{"formula": "LaNaNiO6W", "sg": "P21/m", "xc": "r²SCAN+U", "volume expansion on Na insertion, relative to the empty host [%]": 3.6, "average voltage for full Na extraction [V]": 4.09, "average binding energy of the Na atoms [eV per atom]": 4.09, "energy above the convex hull of competing phases for the host emptied of all sodium [meV/atom]": 91, "average voltage for complete sodium deintercalation [V]": 4.09}
{"formula": "alpha-NaMnO2", "sg": "C2/m", "xc": "r²SCAN+U", "volume expansion on Na insertion, relative to the empty host [%]": 30.6, "average voltage for full Na extraction [V]": 2.84, "average binding energy of the Na atoms [eV per atom]": 2.84, "energy above the convex hull of competing phases for the host emptied of all sodium [meV/atom]": 52, "average voltage for complete sodium deintercalation [V]": 2.84}